DFT results

amorphous Hf₀.₈₅Lu₀.₁₅O₀.₇₇N₀.₇₇ was studied in r2SCAN+rVV10 (remark: a learned potential made the glass), where its density equals 10.03 g cm⁻³, its tensile modulus equals 153 GPa, its mean cationic coordination number ⟨CN⟩ equals 5.83, its average bond length d_avg equals 2.157 Å and its energy of formation from the elements equals -2.70 eV atom⁻¹.